formula & symmetry & case & functional & remark & surface energy σ [J m-2] \\
\hline
Ca2Cu2Si & C2/c & (100) surface & r2SCAN meta-GGA & - & 0.9 \\
CeCo₄B & P6/mmm, hexagonal & (112̄2) facet & r2SCAN meta-GGA & - & 1.9 \\
CsYCdSe₃ & Cmcm, orthorhombic & (010) facet & r2SCAN meta-GGA & - & 0.2 \\
Ba₃SrNb₂O₉ & P3̄m1, trigonal & (011̄1) facet & r2SCAN meta-GGA & perhaps lowered by a distortion & 0.8 \\
Ca2Ta2O7 & Fd-3m & (111) surface & r2SCAN meta-GGA & may be polar & 2.2 \\
ScTi₃C₄ & Pm3̄m, cubic & (221) facet & r2SCAN meta-GGA & - & 2.1 \\
Ca₅Si₃ & I4/mcm, tetragonal & (102) facet & r2SCAN meta-GGA & - & 0.8 \\
Sr6Nb2O11 & P1 & (1-13) surface & r2SCAN meta-GGA & - & 1.0 \\
Na₃SbTe₃ & P2₁3, cubic & (211) facet & r²SCAN+rVV10 & may be polar & 0.4 \\
Ag4CdGe2S7 & Cc & (001) surface & r²SCAN+rVV10 & - & 0.5 \\
In5Sn & Cmmm & (151) surface & r2SCAN meta-GGA & perhaps lowered by a distortion & 0.3 \\
kesterite Ag₂ZnGeS₄ & - & (110) facet & r²SCAN+rVV10 & - & 0.7 \\
KSrBi₂ & C2/m, monoclinic & (201) facet & r2SCAN meta-GGA & - & 0.2 \\
Ti3Nb2B6 & Cmmm & (131) surface & r2SCAN meta-GGA & - & 3.1 \\
Ba₃Sb₄ & Fdd2, orthorhombic & (110) facet & r²SCAN+rVV10 & - & 0.5 \\
Ti₂SiAs₃ & P4̄m2, tetragonal & (112) facet & r2SCAN meta-GGA & - & 1.1 \\